With r2SCAN on r2SCAN+rVV10 geometries, we obtain for an M-phase (P21/c) Hf<sub>0.5</sub>Zr<sub>0.5</sub>O<sub>2</sub> (011) film with 8 layers of metal ions and vacuum on both sides (alternating Hf/Zr planes, under -1.5% in-plane biaxial strain, no adsorbates) (remark: not checked against measurements) a surface energy per unit area (mean of both faces, relative to the equally strained crystal) of 1.68 J/m2, an E<sub>rel</sub> (ref. bulk m-phase, P21/c, at zero strain) of 501.2 meV per cation, a total energy of the uncleaved crystal at matching strain relative to that of undeformed monoclinic bulk (space group P21/c) of 23.4 meV per cation and an unsigned vacuum potential jump ΔV<sub>vac</sub> between opposite faces of 0.13 eV. With r2SCAN on r2SCAN+rVV10 geometries, we obtain for an M-phase (P21/c) HfO<sub>2</sub> (111) film with 5 layers of metal ions and vacuum on both sides (double-sided H<sub>2</sub>O adsorption, 2 per side per 49 Å² cell) (remark: the same calculation in r2SCAN+rVV10 missed its lab check) a surface energy per unit area (mean of both faces, relative to the crystal and free H2O at 0 K) of 0.38 J/m2 and a binding energy per adsorbed H<sub>2</sub>O relative to the pristine film (negative for favorable binding) of -1.684 eV. Calculations on an unsupported (100) nanosheet comprising 5 cationic layers of orthorhombic Pbcn-ZrO<sub>2</sub> (pristine surface, indexed using lattice parameters 5.0, 5.6 and 5.2 Å) with HSE06 on r2SCAN+rVV10 geometries (remark: not checked against measurements; the Pbcn crystal isn't quite a minimum; it may have no barrier to the lower form; only metastable) yield a surface energy per unit area (mean of both faces) of 1.93 J/m2, a total energy relative to the bulk m-phase (P21/c) of 814.4 meV per cation and an unsigned vacuum potential jump ΔV<sub>vac</sub> between opposite faces of 0.00 eV.